Simulation summary

GFN1-xTB (tight binding) gives B6N5P (space group P-6m2) a shear modulus (Hill average) of 54.50 GPa, a Young's modulus (Hill average) of 141.8 GPa, an elastic constant C11 of 663.1 GPa, an elastic constant C12 of 312.6 GPa, an elastic constant C13 of 5.29 GPa and an elastic constant C33 of 16.95 GPa.